tetragonal Al3Co4Ti (I4/mmm) was studied in DFT-LDA (remark: doubtful: it includes the strain energy of another functional's geometry), where its formation energy from the elements equals -0.69 eV/atom.
Within hybrid DFT (HSE06), NiAs-type IrSn (P63/mmc) (P = 1.5 GPa) is found to have a theoretical band-gap energy of 0.00 eV.